First-principles data

Calculations on the band of the Si-O stretch of O bonded to Hf and Si (mixed with the motion of the slab's own bonds; the lower in wavenumber of 2 such; one mode per cell) at the reacting site before the step O-H* + (O)2Hf(C5H5)(NMe2)* → (O)3Hf(C5H5)* + HNMe2 (earlier: HfCp(NMe2)3 binds at O-H and loses NMe2 as HNMe2, then the grafted group loses NMe2 as HNMe2 to another O-H) on SiO2 (amorphous, surface OH: 4.1 nm⁻²) (simulation cell of 1.5 nm²) with r2SCAN+rVV10 (remark: such values missed their lab check in r2SCAN+rVV10; one small patch, and a learned potential made the glass) yield a harmonic wavenumber of 960 cm-1.